TASK on r2SCAN geometries predicts that Zn-substituted SiGe (F-43m, Si-site dopant fraction 6.25%, dopant concentration 1.5×10²¹ cm⁻³) (ordered alloy, periodic array of neutral dopants, at the undoped r2SCAN lattice, no spin-orbit coupling) (remark: not checked against measurements) has a no. of itinerant holes per dopant atom of 2.
r2SCAN+rVV10 on r2SCAN geometries predicts that cleavage fracture on (100) planes in InP (F-43m) (cut between atomic planes 1.48 Å apart, with P outermost on one side and In on the other) (remark: not checked against measurements) has a maximum traction under rigid separation (estimated at the r2SCAN peak-traction opening) of 24.6 GPa.
rev-vdW-DF2 on r2SCAN+rVV10 geometries gives the reaction Si-Si + H2S → Si-SH + H-Si of one molecule with one Si-Si bond in a-SiC:H with 42 at.% H (modeled as Si40C44H60) (mean over 3 typical bonds) (remark: the same calculation in r2SCAN+rVV10 missed its lab check on reaction energies; the glass is a bond-switching model; many such bonds gave no path) an E(product) − E(empty glass) − E(free molecule) of 0.99 eV.
binary-encounter-Bethe (BEB) theory on G0W0 levels//ωB97X-D3(BJ) gives gaseous AlMe2(Me-amd) (name: (N,N'-dimethylacetamidinato)dimethylaluminium) (remark: not checked against measurements) an electron energy at the peak of the ionisation cross section of 71 eV.
HSE06+rVV10 on r2SCAN+rVV10 geometries predicts that one Pb atom on free-standing monolayer 1H-MoSe2 with one Mo vacancy (remark: the same calculation in r2SCAN+rVV10 missed its lab check) has a binding energy at the most stable site, relative to the free atom (positive = bound) of 4.58 eV, a transition-state energy for penetration relative to the free atom of -2.98 eV, an energy at the most stable site relative to an adatom on the pristine sheet of -3.50 eV and a transition-state energy for passing through the sheet, relative to an adatom on the pristine sheet of -1.91 eV.
HSE06 predicts that the point defect Pt_Si in 3C-SiC (3C polytype, charge 0, spin 1, about Cs symmetry, nucleus: Pt with 4 C at 2.04 to 2.05 Å, part of the defect and with the most spin) (remark: transition-metal guests' couplings missed their lab check; the ground state is unsure; much of the isotropic part may be the PAW potential's error; the orbital term is left out, and may be large) has a smallest-magnitude principal value of the ¹⁹⁵Pt hyperfine tensor of -452 MHz, a ¹⁹⁵Pt hyperfine A-tensor eigenvalue of intermediate magnitude of -455 MHz, a largest-magnitude principal value of the ¹⁹⁵Pt hyperfine tensor of -707 MHz and a core-polarization contribution to the isotropic ¹⁹⁵Pt hyperfine coupling of -355 MHz.
optB88-vdW//rev-vdW-DF2 gives the reaction ScI* + H* → Sc* + HI* on Sc/Si-terminated ScSi(010) (axes c < a < b) (remark: the same calculation in rev-vdW-DF2 missed its lab check; a lower minimum lies just before the saddle; the saddle is mainly another motion than the bond's breaking) an activation energy E_a (reference: reactants adsorbed separately) of 2.90 eV.
HSE06-D3//r2SCAN+rVV10 gives InMe3 adsorbed on bare Si(111), with adatoms and rest atoms (2×2) (coverage 0.65 per nm², reacted: split into InCH3 (on Si) and 2 × CH3 (on Si), 2 In-C bonds opened) (remark: the same calculation in r2SCAN+rVV10 missed its lab check; other products may be lower) a reactive chemisorption energy, gas-phase reference (negative = exothermic) of -4.69 eV.
harmonic transition-state theory on RPBE//rev-vdW-DF2 predicts that the reaction CH3N(CH3)CH2CH2* → CH3N(CH3)CHCH2* + H* on Al-terminated Ni2Al3(10-11) (remark: the barrier may be too low, as DFT didn't follow the whole path) has a log10(k_1/s⁻¹), forward step, T = 200 °C of 4.4, a log10(k_1/s⁻¹), forward step, T = 300 °C of 6.2, a log10(k_1/s⁻¹), forward step, T = 400 °C of 7.5 and a log₁₀(k_−1/s⁻¹), reverse step, per site with θ = 1 for each reacting adsorbate, T = 300 °C of 5.1.
r2SCAN on HSE06 geometries predicts that F on O's site next to Hf on Ge's site in alpha-quartz GeO2 (P3121) (charge 0, spin 1/2, about C1 symmetry, nucleus: O with 1 Ge at 1.73 Å and 1 Hf at 1.93 Å, 3.39 Å from the atom with the most spin) (remark: this charge is never the stable one; in a test radical the isotropic part was over 25% off the all-electron value) has an isotropic ¹⁷O HFCC of -21.1 MHz and a uniaxial hyperfine constant b of the oxygen-17 nucleus (A∥ = a + 2b) of -1.90 MHz.
LAK ΔSCF on r2SCAN geometries predicts that an In atom (neighbours O at 2.11, 2.11, 2.12, 2.14, 2.20 and 2.38 Å; nearest metal Zn at 3.03 Å) in amorphous indium gallium zinc oxide with an atomic ratio of In:Ga:Zn = 1:2:1 (defect-free, quenched sample 7) (remark: not checked against measurements; a learned potential made the glass) has a core-electron binding energy shift ΔCEBE of In 3d from the In mean in the defect-free film of -0.40 eV.
RPBE gives Ta substituting for W at the (103)[010] symmetric tilt grain boundary in C11b WSi2 (one solute atom per 1.00 nm²) (remark: not checked against measurements) a ΔW_sep per solute atom (Rice-Wang), solute at the most stable site of either fracture surface, negative for embrittlement of -0.24 eV.
r2SCAN predicts that InAlP2 (P-4m2) with Be on 6.25% of the Al sites (6.8×10²⁰ cm⁻³) (ordered alloy, periodic array of neutral dopants, at the undoped r2SCAN lattice, no spin-orbit coupling) (remark: not checked against measurements) has a hole Fermi energy measured down from the top of the valence band of 0.211 eV and an E_CBM − E_F of 2.120 eV.
HSE06 gives Al replacing Hf near the interface of an amorphous HfO2 layer on amorphous Al2O3 (5.5 Å into the amorphous HfO2 from interface 2, at a site bonded to 6 O) (remark: one site in one model; involves a charge at which the stack's own anions bond to each other; this method missed its lab check) a +1/-1 CTL referenced to the VBM of amorphous HfO2 of 1.11 eV, a trap depth below the conduction band of amorphous HfO2, +1/-1 transition of 4.45 eV, a +1/-1 CTL referenced to the VBM of amorphous Al2O3 of 0.84 eV and a trap depth below the conduction band of amorphous Al2O3, +1/-1 transition of 4.59 eV.
PBEsol on HSE06 geometries predicts that the (Be_B–Be_B) defect complex in h-BN (P63/mmc) (at the measured lattice, charge -1, spin 1/2, about C2 symmetry, nucleus: B with 3 N at 1.41 to 1.47 Å, 3.86 Å from the atom with the most spin, mean of 2 alike) has a ¹¹B isotropic HFCC of 3.02 MHz, a ¹¹B anisotropic hyperfine constant b (A∥ = a + 2b) of 1.39 MHz, an e²qQ/h for ¹¹B of 3.41 MHz and a Voronoi spin population of the atom of 0.005 electrons.
B3LYP-D4/C-PCM gives Ge–Ge bond cleavage in the SiGe cluster model Ge(SiH3)2(OH)-GeH3 by OH⁻ in aqueous solution (3 further explicit waters, etchant at 1 mol/L, associative path) (remark: this method missed its lab check; ωB97M-V's barriers for Ge and SiGe are far above those from measured etch rates) a ΔG at 25 °C from the lower to the upper of the two points defining the ωB97M-V barrier of 88.3 kJ mol⁻¹.
HSE06 band edges on the r2SCAN+rVV10 line-up predicts that the TiC/ZnO/TiC stack in short circuit ((0001)-oriented wurtzite film, Ti-terminated (111) electrodes) (8 cation planes thick, rock-salt TiC strained to fit the film, single domain) (remark: this method missed its lab check; the electrode is strained by up to 5.7%; an interface reacted; sensitive to the k-mesh; a band edge is near the Fermi level in r2SCAN+rVV10, so carriers may spill into the film) has an n-type Schottky barrier with polarisation pointing away from the interface of -0.78 eV, a Schottky barrier for electrons Φ_Bn (P toward the contact) of 0.85 eV, a Schottky barrier for holes Φ_Bp (P away from the contact) of 3.33 eV and a hole barrier height for polarization directed toward the interface of 1.69 eV.
HSE06 predicts that the point defect Ir_C in cubic diamond (C) (net spin 1 μB at charge 0 and 0 μB at charge -1) (remark: such values missed their lab check) has a full width at half maximum of the emission band at 0 K for electron capture at charge 0 of 0.20 eV and a PL band width W(0 K) for hole capture by the -1 state of 0.17 eV.
r2SCAN gives an O atom (bonded to 1 Ga and 2 Zn; 3.10 Å from the defect) at an O vacancy holding two H (charge 0; as two H on metals; the missing O was bonded to 1 Ga and 3 Zn; nearest metals Ga at 1.7 Å, Zn at 2.2 Å, Zn at 2.4 Å, Zn at 2.5 Å and Zn at 3.3 Å) in amorphous Ga-Zn mixed oxide with a molar Ga-to-Zn ratio of 1:2 (remark: not checked against measurements; a learned potential made the glass; includes a lasting rearrangement of the glass; with the core hole its sign may differ) an O 1s binding energy shift in the initial-state approximation, relative to the O mean in the pristine film of -0.49 eV and a change in the atom's initial-state O 1s binding energy on introducing the defect of 0.12 eV.
r2SCAN predicts that a Zn atom (bonded to 4 O; 2.42 Å from the defect) at interstitial H (charge +1; as a hydroxyl; nearest metals Zn at 2.4 Å, Zn at 2.4 Å, Zn at 2.5 Å, In at 2.8 Å and Ga at 2.8 Å) in amorphous indium gallium zinc oxide with an atomic ratio of In:Ga:Zn = 1:3:6 (remark: not checked against measurements; a learned potential made the glass; includes a lasting rearrangement of the glass; without the cell's charged background, about 0.2 eV higher per unit of positive charge; with the core hole its sign may differ) has a Zn 1s binding energy shift in the initial-state approximation, relative to the Zn mean in the pristine film of 0.32 eV and a change in the atom's initial-state Zn 1s binding energy on introducing the defect of 0.19 eV.
LC-ωPBE-D3(BJ)/SMD//B3LYP-D4 gives the Si(CH3)2(OH)-OSiH3 + H2O reaction (aqueous, NH3-assisted, Si-O cleavage, low-k OSG cluster model) (3 further explicit waters, etchant at 1 mol/L, associative path) (remark: this method missed its lab check; in ωB97M-V/SMD it lies below a neighboring minimum, so is no barrier from that side) a Gibbs free energy of the first transition state (Si-O bond formation and H transfer) relative to the separated reactants at 25 °C of 78.9 kJ mol⁻¹.
RPBE//rev-vdW-DF2 gives the reaction Ni(Me-amd)2* → Ni(CH3NC(CH3)NCH2)(Me-amd)* + H* on Al/Ni-terminated NiAl(110) precovered with 5.5 C2H5 per nm² (1.64 nm² cell, Me-amd: N,N'-dimethylacetamidinate) (remark: the barrier may be far too high, as the path may not begin at the reactant's lowest pose; counts from the reactant's rearranged layer; the top may be too high, as its layer is in a higher form than the reactant's; the search may have missed a lower arrangement of the layer; getting through the layer probably has a higher barrier) a TS energy vs. gas-phase reactant of 5.30 eV.
optB88-vdW//rev-vdW-DF2 predicts that the reaction O2* → 2 O* on Ru(0001) precovered with 5.9 CH3 per nm² (1.02 nm² cell) (remark: the same calculation in rev-vdW-DF2 missed its lab check on clean surfaces' barriers) has a reverse E_a relative to isolated adsorbed products of 3.40 eV.
r2SCAN gives an O atom (bonded to 2 In and 1 Ga; 2.87 Å from the defect) at an O vacancy holding two H (charge +2; as one H on metal and a hydroxyl; the missing O was bonded to 2 In, 1 Ga and 1 Zn; nearest metals Zn at 1.8 Å, Ga at 1.9 Å, In at 2.8 Å, In at 2.8 Å and In at 3.2 Å) in amorphous indium gallium zinc oxide with an atomic ratio of In:Ga:Zn = 3:2:1 (remark: not checked against measurements; a learned potential made the glass; without the cell's charged background, about 0.2 eV higher per unit of positive charge; with the core hole its sign may differ) an O 1s binding energy shift in the initial-state approximation, relative to the O mean in the pristine film of 0.04 eV and a change in the atom's initial-state O 1s binding energy on introducing the defect of 0.12 eV.